Computed values

DFT (PBEsol) gives Ru₄FeMnZr₂ (No. 139) a magnetic moment of 0.9 μB/atom.